Calculated properties

* As1 O6 Pt1 Tl1(11-20) slab in P312, 10.2 Å film: r2SCAN ionization energy 7.08 eV
* ordered MgSe₀.₅Te₀.₅(110) slab in I-42d, 13.1 Å film: PBEsol surface energy 0.42 J/m2